[r2SCAN meta-GGA] AcFe2Ge2 (I4/mmm, tetragonal): volume = 19.6 Å³ per atom
[r2SCAN+U] Mn2TiMoO6 (P1, triclinic): volume = 11.3 Å³ per atom